Computed values

WZn3O6 (R3) by r2SCAN => density 7.36 g/cm³, energy above competing phases 58 meV/atom, cohesive energy 4.82 eV/atom
ZrPdO3 (P2_1) by r2SCAN => density 6.93 g/cm³, energy above competing phases 61 meV/atom, cohesive energy 6.08 eV/atom, states at Fermi level 0.05 per eV per atom
WFeBa3N5 (Cmc2_1) by r2SCAN => density 6.38 g/cm³, energy above competing phases -15 meV/atom, cohesive energy 5.23 eV/atom
VZrTe4 (P2_1/m) by r2SCAN+rVV10 => density 6.64 g/cm³, energy above competing phases 124 meV/atom, cohesive energy 4.17 eV/atom, states at Fermi level 0.47 per eV per atom
Sc2MnBaS5 (Cmcm) by r2SCAN => density 3.74 g/cm³, energy above competing phases 35 meV/atom, cohesive energy 5.14 eV/atom
NiIn2Sb3 (P63/mmc) by r2SCAN+rVV10 => density 7.33 g/cm³, energy above competing phases 201 meV/atom, cohesive energy 3.12 eV/atom, states at Fermi level 0.47 per eV per atom
AlZnN (Pm) by r2SCAN => density 4.88 g/cm³, energy above competing phases 49 meV/atom, cohesive energy 4.32 eV/atom, states at Fermi level 0.09 per eV per atom
KOsBeH7 (P-1) by r2SCAN => density 3.64 g/cm³, energy above competing phases -56 meV/atom, cohesive energy 3.15 eV/atom
Rh3TaGe (Cmmm) by r2SCAN => density 12.76 g/cm³, cohesive energy 6.13 eV/atom, states at Fermi level 0.389 per eV per atom
Cd2AsI (I-42d) by r2SCAN+rVV10 => density 5.32 g/cm³, cohesive energy 2.14 eV/atom
Ga2Ir3Fe3Ti3Ge (Imm2) by r2SCAN => density 11.35 g/cm³, energy above competing phases 69 meV/atom, cohesive energy 5.48 eV/atom, states at Fermi level 0.20 per eV per atom
Pd2CoTe2 (P321) by r2SCAN => density 8.46 g/cm³, cohesive energy 3.68 eV/atom, states at Fermi level 0.439 per eV per atom
BaNi2TiO6 (Cmc21) by r2SCAN+U => density 5.34 g/cm³, energy above competing phases 71 meV/atom
Sr4CuO5 (R-3m) by r2SCAN => density 4.71 g/cm³, energy above competing phases 159 meV/atom, cohesive energy 4.95 eV/atom
Ti2Ge2O5 (P222_1) by r2SCAN+U => density 4.50 g/cm³, energy above competing phases 68 meV/atom, states at Fermi level 0.02 per eV per atom
VBi2Te5 (P-1) by r2SCAN+rVV10 => density 7.06 g/cm³, energy above competing phases 57 meV/atom, cohesive energy 3.13 eV/atom, states at Fermi level 0.12 per eV per atom
PdCr3 (Pm-3n) by r2SCAN => density 7.57 g/cm³, cohesive energy 3.55 eV/atom, states at Fermi level 1.003 per eV per atom
Be3SiB2 (R-3m) by r2SCAN => density 2.33 g/cm³, energy above competing phases 72 meV/atom, cohesive energy 4.73 eV/atom, states at Fermi level 0.17 per eV per atom
Mo4Ti2HfIn2S14 (P312) by PBEsol => density 4.23 g/cm³, energy above competing phases 62 meV/atom, states at Fermi level 0.27 per eV per atom
TiCu2O5 (Imma) by r2SCAN => density 4.39 g/cm³, energy above competing phases 181 meV/atom, cohesive energy 4.79 eV/atom
NbSe (niobium monoselenide) (P2_1/m), spin-paired calculation by r2SCAN+rVV10 => density 6.77 g/cm³, cohesive energy 5.62 eV/atom, states at Fermi level 0.459 per eV per atom
Hf3P4 (P4/nmm) by r2SCAN+rVV10 => density 9.05 g/cm³, energy above competing phases 70 meV/atom, cohesive energy 6.10 eV/atom, states at Fermi level 0.31 per eV per atom
CaCdVO3Te (P21) by r2SCAN+rVV10 => density 5.13 g/cm³, energy above competing phases 80 meV/atom, cohesive energy 5.06 eV/atom, states at Fermi level 0.10 per eV per atom
Y3CuO5 (P21/m), no spin by r2SCAN => density 5.33 g/cm³, cohesive energy 6.63 eV/atom
Al2PdFe (P4/mmm) by r2SCAN => density 6.91 g/cm³, cohesive energy 4.57 eV/atom, states at Fermi level 0.246 per eV per atom
Al3MnGe (Pmm2) by r2SCAN => density 4.22 g/cm³, energy above competing phases 91 meV/atom, cohesive energy 3.66 eV/atom, states at Fermi level 0.36 per eV per atom
Au2Co2O5 (Cm) by r2SCAN+U => density 9.85 g/cm³, energy above competing phases 225 meV/atom, states at Fermi level 0.36 per eV per atom
TiSe2 (P-31m) by r2SCAN+rVV10 => density 5.27 g/cm³, energy above competing phases 142 meV/atom, cohesive energy 4.60 eV/atom, states at Fermi level 0.07 per eV per atom; vs measured: TiSe2 (P-3m1): cohesive energy = 4.49 eV per atom (heats of formation); TiSe2 (hexagonal, P-3m1): density = 5.26 g/cm³
WZrMgN4 (Pnma), spin-paired calculation by r2SCAN => density 6.33 g/cm³, cohesive energy 5.92 eV/atom
Cu2Ag2O3 (I4_1/amd) by r2SCAN+rVV10 => density 7.13 g/cm³, cohesive energy 3.83 eV/atom
ScCoNiF7 (P-1) by r2SCAN+U => density 4.05 g/cm³, energy above competing phases 20 meV/atom
Hf3O4 (P2_1/m) by r2SCAN => density 10.97 g/cm³, energy above competing phases 54 meV/atom, cohesive energy 7.56 eV/atom, states at Fermi level 0.08 per eV per atom